Simulation summary

crystal; space group; theory; Bader volume averaged over N sites [Å^3]; Bader volume averaged over H sites [Å^3]; Bader volume averaged over Pd sites [Å^3]; Bader volume averaged over C sites [Å^3]; Bader volume averaged over Cl sites [Å^3]
PdC10N2H8Cl4; P-1; r2SCAN+rVV10; 11.6; 5.8; 17.3; 10.1; 30.8